{"formula": "hexagonal delafossite silver ferrite", "xc": "Boltzmann equation in r²SCAN+U", "remark": "without scattering by spins", "ratio of the best direction's lattice thermal conductivity to the worst's at 300 K by the Boltzmann equation in r2SCAN+U": 1.52, "lattice thermal conductivity in its worst direction at 300 K by the Boltzmann equation in r2SCAN+U [W/(m K)]": 17.87, "mean lattice thermal conductivity in r2SCAN+U at 300 K [W/(m K)]": 20.99}
{"formula": "Ti2VO4", "sg": "Fdd2", "xc": "Boltzmann equation in r²SCAN+U", "remark": "without scattering by spins", "ratio of the best direction's lattice thermal conductivity to the worst's at 300 K by the Boltzmann equation in r2SCAN+U": 1.53, "lattice thermal conductivity in its worst direction at 300 K by the Boltzmann equation in r2SCAN+U [W/(m K)]": 8.40, "mean lattice thermal conductivity at 300 K by the Boltzmann equation in r2SCAN+U [W/(m K)]": 10.29, "mean lattice thermal conductivity in r2SCAN+U at 300 K in grains of 50 nm [W/(m K)]": 5.5}
{"formula": "popovite (Cu5O2(AsO4)2)", "xc": "Boltzmann equation in r²SCAN+U", "remark": "without scattering by spins", "ratio of the best direction's lattice thermal conductivity to the worst's at 300 K by the Boltzmann equation in r2SCAN+U": 2.70, "lattice thermal conductivity in r2SCAN+U at 300 K in the worst direction [W/(m K)]": 1.53, "mean lattice thermal conductivity at 300 K by the Boltzmann equation in r2SCAN+U [W/(m K)]": 2.77}
{"formula": "Mg2NiNb2O8", "sg": "C2/c", "xc": "Boltzmann equation in r²SCAN+U", "remark": "without scattering by spins", "ratio of the best direction's lattice thermal conductivity to the worst's at 300 K by the Boltzmann equation in r2SCAN+U": 1.40, "lattice thermal conductivity in its worst direction at 300 K by the Boltzmann equation in r2SCAN+U [W/(m K)]": 5.07, "mean lattice thermal conductivity in r2SCAN+U at 300 K [W/(m K)]": 5.88}
{"formula": "NbVO4", "sg": "#12", "xc": "Boltzmann equation in r²SCAN+U", "remark": "without scattering by spins", "ratio of the best direction's lattice thermal conductivity to the worst's at 300 K by the Boltzmann equation in r2SCAN+U": 1.57, "lattice thermal conductivity in its worst direction at 300 K by the Boltzmann equation in r2SCAN+U [W/(m K)]": 6.97, "mean lattice thermal conductivity in r2SCAN+U at 300 K [W/(m K)]": 8.79}
{"formula": "V4O5(PO4)2", "sg": "P1", "xc": "Boltzmann equation in r²SCAN+U", "remark": "without scattering by spins", "ratio of the best direction's lattice thermal conductivity to the worst's at 300 K by the Boltzmann equation in r2SCAN+U": 1.43, "lattice thermal conductivity in its worst direction at 300 K by the Boltzmann equation in r2SCAN+U [W/(m K)]": 6.05, "mean lattice thermal conductivity in r2SCAN+U at 300 K [W/(m K)]": 7.20}
{"formula": "Mn2V3O8", "sg": "#12", "xc": "Boltzmann equation in r²SCAN+U", "remark": "without scattering by spins", "ratio of the best direction's lattice thermal conductivity to the worst's at 300 K by the Boltzmann equation in r2SCAN+U": 1.43, "lattice thermal conductivity in its worst direction at 300 K by the Boltzmann equation in r2SCAN+U [W/(m K)]": 4.79, "mean lattice thermal conductivity at 300 K by the Boltzmann equation in r2SCAN+U [W/(m K)]": 5.55, "mean lattice thermal conductivity in r2SCAN+U at 300 K in grains of 50 nm [W/(m K)]": 3.4}
{"formula": "MgMo2O4", "sg": "#227", "xc": "Boltzmann equation in r²SCAN+U", "remark": "without scattering by spins", "ratio of the best direction's lattice thermal conductivity to the worst's at 300 K by the Boltzmann equation in r2SCAN+U": 1.00, "lattice thermal conductivity in its worst direction at 300 K by the Boltzmann equation in r2SCAN+U [W/(m K)]": 30.79, "mean lattice thermal conductivity in r2SCAN+U at 300 K [W/(m K)]": 30.79}
{"formula": "monoclinic wolframite-type copper tungstate", "sg": "#13", "xc": "Boltzmann equation in r²SCAN+U", "remark": "without scattering by spins", "ratio of the best direction's lattice thermal conductivity to the worst's at 300 K by the Boltzmann equation in r2SCAN+U": 1.85, "lattice thermal conductivity in its worst direction at 300 K by the Boltzmann equation in r2SCAN+U [W/(m K)]": 5.00, "mean lattice thermal conductivity at 300 K by the Boltzmann equation in r2SCAN+U [W/(m K)]": 6.93}
{"formula": "TiV2O4", "sg": "Fd-3m", "xc": "Boltzmann equation in r²SCAN+U", "remark": "without scattering by spins", "ratio of the best direction's lattice thermal conductivity to the worst's at 300 K by the Boltzmann equation in r2SCAN+U": 1.00, "lattice thermal conductivity in its worst direction at 300 K by the Boltzmann equation in r2SCAN+U [W/(m K)]": 29.79, "mean lattice thermal conductivity at 300 K by the Boltzmann equation in r2SCAN+U [W/(m K)]": 29.79, "mean lattice thermal conductivity in r2SCAN+U at 300 K in grains of 50 nm [W/(m K)]": 11.8}
{"formula": "MgCoSiO4 olivine", "xc": "Boltzmann equation in r²SCAN+U", "remark": "without scattering by spins", "ratio of the best direction's lattice thermal conductivity to the worst's at 300 K by the Boltzmann equation in r2SCAN+U": 1.79, "lattice thermal conductivity in its worst direction at 300 K by the Boltzmann equation in r2SCAN+U [W/(m K)]": 4.58, "mean lattice thermal conductivity in r2SCAN+U at 300 K [W/(m K)]": 6.88}
{"formula": "Mn5O8", "sg": "#12", "xc": "Boltzmann equation in r²SCAN+U", "remark": "without scattering by spins", "ratio of the best direction's lattice thermal conductivity to the worst's at 300 K by the Boltzmann equation in r2SCAN+U": 1.71, "lattice thermal conductivity in its worst direction at 300 K by the Boltzmann equation in r2SCAN+U [W/(m K)]": 9.61, "mean lattice thermal conductivity at 300 K by the Boltzmann equation in r2SCAN+U [W/(m K)]": 13.74, "mean lattice thermal conductivity in r2SCAN+U at 300 K in grains of 20 nm [W/(m K)]": 4.85}
{"formula": "MgV4O9", "sg": "#85", "xc": "Boltzmann equation in r²SCAN+U", "remark": "without scattering by spins", "ratio of the best direction's lattice thermal conductivity to the worst's at 300 K by the Boltzmann equation in r2SCAN+U": 1.56, "lattice thermal conductivity in its worst direction at 300 K by the Boltzmann equation in r2SCAN+U [W/(m K)]": 1.31, "mean lattice thermal conductivity in r2SCAN+U at 300 K [W/(m K)]": 1.80}
{"formula": "La3Mo2O10", "sg": "#1", "xc": "Boltzmann equation in r²SCAN+U", "remark": "without scattering by spins", "ratio of the best direction's lattice thermal conductivity to the worst's at 300 K by the Boltzmann equation in r2SCAN+U": 1.30, "lattice thermal conductivity in its worst direction at 300 K by the Boltzmann equation in r2SCAN+U [W/(m K)]": 2.04, "mean lattice thermal conductivity at 300 K by the Boltzmann equation in r2SCAN+U [W/(m K)]": 2.28, "mean lattice thermal conductivity in r2SCAN+U at 300 K in grains of 50 nm [W/(m K)]": 1.7}
{"formula": "Y3VO6", "sg": "#148", "xc": "Boltzmann equation in r²SCAN+U", "remark": "without scattering by spins", "ratio of the best direction's lattice thermal conductivity to the worst's at 300 K by the Boltzmann equation in r2SCAN+U": 1.06, "lattice thermal conductivity in its worst direction at 300 K by the Boltzmann equation in r2SCAN+U [W/(m K)]": 4.34, "mean lattice thermal conductivity at 300 K by the Boltzmann equation in r2SCAN+U [W/(m K)]": 4.50}
{"formula": "infinite-layer CaCuO2", "xc": "Boltzmann equation in r²SCAN+U", "remark": "without scattering by spins", "ratio of the best direction's lattice thermal conductivity to the worst's at 300 K by the Boltzmann equation in r2SCAN+U": 1.48, "lattice thermal conductivity in its worst direction at 300 K by the Boltzmann equation in r2SCAN+U [W/(m K)]": 7.61, "mean lattice thermal conductivity at 300 K by the Boltzmann equation in r2SCAN+U [W/(m K)]": 10.06, "mean lattice thermal conductivity in r2SCAN+U at 300 K in grains of 50 nm [W/(m K)]": 7.4}
{"formula": "CrUO4", "sg": "Pbcn", "xc": "Boltzmann equation in r²SCAN+U", "remark": "without scattering by spins", "ratio of the best direction's lattice thermal conductivity to the worst's at 300 K by the Boltzmann equation in r2SCAN+U": 1.80, "lattice thermal conductivity in its worst direction at 300 K by the Boltzmann equation in r2SCAN+U [W/(m K)]": 7.32, "mean lattice thermal conductivity in r2SCAN+U at 300 K [W/(m K)]": 10.78}
{"formula": "jacobsite (manganese ferrite)", "xc": "Boltzmann equation in r²SCAN+U", "remark": "without scattering by spins", "ratio of the best direction's lattice thermal conductivity to the worst's at 300 K by the Boltzmann equation in r2SCAN+U": 1.00, "lattice thermal conductivity in its worst direction at 300 K by the Boltzmann equation in r2SCAN+U [W/(m K)]": 17.53, "mean lattice thermal conductivity in r2SCAN+U at 300 K [W/(m K)]": 17.5}
{"formula": "MgMn3Cr8O16", "sg": "#115", "xc": "Boltzmann equation in r²SCAN+U", "remark": "without scattering by spins", "ratio of the best direction's lattice thermal conductivity to the worst's at 300 K by the Boltzmann equation in r2SCAN+U": 1.02, "lattice thermal conductivity in its worst direction at 300 K by the Boltzmann equation in r2SCAN+U [W/(m K)]": 31.37, "mean lattice thermal conductivity in r2SCAN+U at 300 K [W/(m K)]": 31.8}
{"formula": "perovskite YTiO3", "sg": "#62", "xc": "Boltzmann equation in r²SCAN+U", "remark": "without scattering by spins", "ratio of the best direction's lattice thermal conductivity to the worst's at 300 K by the Boltzmann equation in r2SCAN+U": 1.09, "lattice thermal conductivity in its worst direction at 300 K by the Boltzmann equation in r2SCAN+U [W/(m K)]": 5.83, "mean lattice thermal conductivity in r2SCAN+U at 300 K [W/(m K)]": 6.03}
{"formula": "CaCoZr(PO4)3", "sg": "#161", "xc": "Boltzmann equation in r²SCAN+U", "remark": "without scattering by spins", "ratio of the best direction's lattice thermal conductivity to the worst's at 300 K by the Boltzmann equation in r2SCAN+U": 1.20, "lattice thermal conductivity in its worst direction at 300 K by the Boltzmann equation in r2SCAN+U [W/(m K)]": 1.30, "mean lattice thermal conductivity in r2SCAN+U at 300 K [W/(m K)]": 1.47}
{"formula": "orthorhombic copper niobate", "xc": "Boltzmann equation in r²SCAN+U", "remark": "without scattering by spins", "ratio of the best direction's lattice thermal conductivity to the worst's at 300 K by the Boltzmann equation in r2SCAN+U": 1.54, "lattice thermal conductivity in its worst direction at 300 K by the Boltzmann equation in r2SCAN+U [W/(m K)]": 3.35, "mean lattice thermal conductivity at 300 K by the Boltzmann equation in r2SCAN+U [W/(m K)]": 4.50, "mean lattice thermal conductivity in r2SCAN+U at 300 K in grains of 20 nm [W/(m K)]": 2.6}
{"formula": "Mo2Si4O7(PO4)4", "sg": "P-1", "xc": "Boltzmann equation in r²SCAN+U", "remark": "without scattering by spins", "ratio of the best direction's lattice thermal conductivity to the worst's at 300 K by the Boltzmann equation in r2SCAN+U": 2.48, "lattice thermal conductivity in its worst direction at 300 K by the Boltzmann equation in r2SCAN+U [W/(m K)]": 1.18, "mean lattice thermal conductivity in r2SCAN+U at 300 K [W/(m K)]": 1.90}
{"formula": "LuWO4", "sg": "#13", "xc": "Boltzmann equation in r²SCAN+U", "remark": "without scattering by spins", "ratio of the best direction's lattice thermal conductivity to the worst's at 300 K by the Boltzmann equation in r2SCAN+U": 1.80, "lattice thermal conductivity in its worst direction at 300 K by the Boltzmann equation in r2SCAN+U [W/(m K)]": 4.53, "mean lattice thermal conductivity in r2SCAN+U at 300 K [W/(m K)]": 6.60}